transition-state theory on r2SCAN+rVV10 gives one Kr atom in amorphous Zr2Al2O7 network (remark: not checked against measurements; a learned potential made the glass; uncertain by an order of magnitude or more; a real film may be far more permeable; in some cells the gas only turns or shifts at the saddle, or a lower path may be missing, or what the saddle joins is unconfirmed, or the barrier is only a lower bound for its path) a log10 permeability in mol/(m s Pa) at 25 °C (dilute-gas limit, median of 5 cells) of -121.1, a log10 permeability in mol/(m s Pa) at 200 °C (dilute-gas limit, median of 5 cells) of -81.7 and a log10 permeability in mol/(m s Pa) at 400 °C (dilute-gas limit, median of 5 cells) of -61.8.
transition-state theory on r2SCAN+rVV10 gives one Ne atom in amorphous MgAl2O4 (remark: not checked against measurements; a learned potential made the glass; uncertain by an order of magnitude or more; a real film may be far more permeable) a log10 permeability in mol/(m s Pa) at 25 °C (dilute-gas limit, median of 5 cells) of -55.0, a log10 permeability in mol/(m s Pa) at 200 °C (dilute-gas limit, median of 5 cells) of -39.9 and a log10 permeability in mol/(m s Pa) at 400 °C (dilute-gas limit, median of 5 cells) of -32.3.
transition-state theory on rev-vdW-DF2 on r2SCAN+rVV10 geometries predicts that one NH3 molecule in amorphous As2Se3 network (remark: not checked against measurements; a learned potential made the glass; uncertain by an order of magnitude or more; a real film may be far more permeable; in some cells one of the path's saddles is unconfirmed, so the barrier may be too low, or a lower path may be missing) has a log10 permeability in mol/(m s Pa) at 200 °C (dilute-gas limit, median of 5 cells) of -18.4 and a log10 permeability in mol/(m s Pa) at 400 °C (dilute-gas limit, median of 5 cells) of -17.3.
transition-state theory on PBE0-D3(BJ) on r2SCAN+rVV10 geometries predicts that one He atom in amorphous Si44O66 cell representing SiOₓ at x = 1.5 (remark: not checked against measurements; the glass is a bond-switching model; uncertain by an order of magnitude or more; a real film may be far more permeable) has a log10 permeability in mol/(m s Pa) at 25 °C (dilute-gas limit, median of 5 cells) of -16.5, a log10 permeability in mol/(m s Pa) at 200 °C (dilute-gas limit, median of 5 cells) of -15.3, a log10 permeability in mol/(m s Pa) at 400 °C (dilute-gas limit, median of 5 cells) of -14.6 and a log10 permeability in mol/(m s Pa) at 900 °C (dilute-gas limit, median of 5 cells) of -13.9.
transition-state theory on rev-vdW-DF2 on r2SCAN+rVV10 geometries gives one NH3 molecule in silicon-rich hydrogenated amorphous silicon nitride (SiN:H) with 13% H (modelled as Si52N56H16) (remark: not checked against measurements; the glass is a bond-switching model; may hold only below about 10^5 Pa; for the intact gas, which may also react with the glass; uncertain by an order of magnitude or more; a real film may be far more permeable; in some cells the gas only turns or shifts at the saddle, or a lower path may be missing, or the gas reacts beyond the saddle, or one of the path's saddles is unconfirmed, so the barrier may be too low) a log10 permeability in mol/(m s Pa) at 25 °C (dilute-gas limit, median of 5 cells) of -74.8.